Computed values

1. LaSc3S4 [Pm-3m], -0.75% biaxial strain in the (001) plane: DFT-PBEsol (remark: without LO-TO splitting) highest-frequency Γ mode without LO–TO splitting 399 cm^-1
2. AlZr₃Ti₂ [No. 123]: PET-OMat-S (machine-learned potential) (remark: without LO-TO splitting) highest-frequency Γ mode without LO–TO splitting 264 cm^-1
3. CdBiSbTe [No. 160]: PET-OMat-S (machine-learned potential) (remark: without LO-TO splitting) highest-frequency Γ mode without LO–TO splitting 152 cm^-1
4. CsBiSeTe [R3m]: DFT-PBEsol (remark: without LO-TO splitting) highest-frequency Γ mode without LO–TO splitting 141 cm^-1
5. ZrNi2Cu [I4/mmm]: DFT-HSE06 (remark: without LO-TO splitting) highest-frequency Γ mode without LO–TO splitting 235 cm^-1
6. Ba₃SrNb₂O₉ [No. 164]: DFT-r2SCAN (remark: without LO-TO splitting) highest-frequency Γ mode without LO–TO splitting 830 cm^-1
7. ordered Li₀.₅Rb₀.₅NaSe [No. 99]: PET-OMat-S+D3(BJ) (machine-learned potential) (remark: without LO-TO splitting) highest-frequency Γ mode without LO–TO splitting 330 cm^-1
8. ordered Mg₀.₅Hg₀.₅S₀.₇₅Se₀.₂₅ [No. 160], (112̄0)-plane biaxial strain: -3%, cell clamped out of plane: DFT-PBEsol (remark: without LO-TO splitting) highest-frequency Γ mode without LO–TO splitting 376 cm^-1
9. Ga₂B₂N₃As [No. 8]: PET-OMat-S (machine-learned potential) (remark: without LO-TO splitting) highest-frequency Γ mode without LO–TO splitting 896 cm^-1
10. Ni₃Sn [No. 194], +0.8% (101̄0) biaxial strain: DFT-PBEsol (remark: without LO-TO splitting) highest-frequency Γ mode without LO–TO splitting 264 cm^-1
11. In3Ga3SSe5 [Cm], +0.5% biaxial strain in the (001) plane: rVV10 (remark: without LO-TO splitting) highest-frequency Γ mode without LO–TO splitting 290 cm^-1
12. Pb₃HgSnS₅ [No. 160]: PET-OMat-S (machine-learned potential) (remark: without LO-TO splitting) highest-frequency Γ mode without LO–TO splitting 229 cm^-1
13. GaAl5P3As3 [P3m1]: DFT-r2SCAN (remark: without LO-TO splitting) highest-frequency Γ mode without LO–TO splitting 459 cm^-1
14. SrCoAl₆ [No. 123]: DFT-PBEsol (remark: without LO-TO splitting) highest-frequency Γ mode without LO–TO splitting 399 cm^-1
15. FeSi-type ruthenium monosilicide [No. 198], -2% (111) biaxial strain: DFT-r2SCAN (remark: without LO-TO splitting) highest-frequency Γ mode without LO–TO splitting 469 cm^-1
16. Ta₄CuGa [No. 97]: MACE-MPA-0 (machine-learned potential) (remark: without LO-TO splitting) highest-frequency Γ mode without LO–TO splitting 221 cm^-1